## amorphous In-Ga-Zn oxide (In:Ga:Zn = 1:4:1), O atom (bonded to 2 Ga and 1 Zn; 2.53 Å from the defect) at interstitial H (charge +1; as a hydroxyl; nearest metals Zn at 2.4 Å, Ga at 2.5 Å, Ga at 2.5 Å, In at 2.7 Å and In at 2.8 Å)
r2SCAN results
remark: such values missed their lab check; a learned potential made the glass
¹⁷O C_Q: 3.33 MHz
EFG asymmetry parameter η: 0.23

## tetragonal SrTiO3 [I4/mcm], Os on Ti's site, charge +2, spin 1, about C1 symmetry, nucleus: O with 1 Os at 1.87 Å, 1 Ti at 2.15 Å and 2 Sr at 2.72 to 2.73 Å, 1.87 Å from the atom with the most spin, mean of 2 alike
PBEsol on HSE06 geometries results
remark: some of the distortion may be the host's own
a$_{iso}$(¹⁷O): -0.78 MHz
anisotropic part b of the ¹⁷O hyperfine interaction (A∥ = a$_{iso}$ + 2b): -8.63 MHz
C$_{Q}$(¹⁷O): 2.52 MHz
integrated spin magnetization in the atom's Voronoi volume: 0.107 electrons

## Cl/Si(001)-(2×1) with rebonded SB-type steps, reaction PH3(g) + Cl* → PH2* + HCl(g) (exchange with a surface group; the two bonds swap partners) at a surface Si atom that is rebonded to a step, 4.73 nm² cell
rev-vdW-DF2//r2SCAN+rVV10 results
remark: not checked against measurements; a higher saddle may lie on the way; the saddle covers only a later part of the step; the saddle covers only part of the step
backward barrier from the adsorbed products: 0.09 eV

## one additional S atom incorporated in an amorphous TaN matrix, in one cell, at the most stable site, with nearby atoms Ta 2.37, Ta 2.43, Ta 2.46, Ta 2.67 Å away, without zero-point energy
RPBE on rescaled r2SCAN geometries results
remark: not checked against measurements; the glass itself settled at a site, which makes this unsure; a most stable site has a host atom moved to another place, and a lower one may have been missed; a learned potential made the glass
solution energy E$_{s}$ per dissolved atom at the energetically preferred site, from S$_{2}$ gas (spin S = 1): -1.54 eV

## Si vacancy with added 4 H near the interface of pseudomorphic Si0.75Ge0.25 on Si(001), 3.4 Å into the Si from interface 1
HSE06 results
remark: one site in one model; not checked against measurements
binding energy (positive if bound) relative to 4 separate atoms of interstitial H 6.8 Å into the Si (Fermi level at the CBM of Si0.75Ge0.25): 7.39 eV

## ruthenium dioxide [P4$_{2}$/mnm], B$_{i}$ diffusion
RPBE on rescaled r2SCAN geometries results
remark: not checked against measurements; run without spin, though r2SCAN would give the crystal moments
diffusion barrier along [001] without ZPE correction: 1.21 eV
migration energy E$_{m}$ along [001] including r2SCAN ZPE: 1.17 eV

## gallium nitride, pair made of Mn substituting for Ga and Al substituting for Ga, charge +1, spin 3/2, about C1 symmetry
HSE06 results
total spin population on the Al atoms: 0.01 electrons
total spin population on the Ga atoms: 0.09 electrons
total spin population on the Mn atoms: 3.12 electrons
total spin population on the N atoms: -0.23 electrons

## initially bare TiN(100), then modified (added F: 11.2 per nm²), recoil ejection of TiF from the surface, kick along the outward normal to the group TiF as a whole, which has 5 Ti-N bonds to the surface and whose Ti lies 1.76 Å below the highest atom, 0.71 nm² cell at 0 K
r2SCAN results
mean Ti–N anchoring bond length, pre-kick: 2.17 Å
intragroup Ti-F bond length before the kick: 1.75 Å
pre-recoil total Bader charge of the fragment: 1.48 e
Bader charge on the kicked Ti atom before the kick: 2.04 e
average Bader charge on the bonded N neighbours prior to recoil: -1.64 e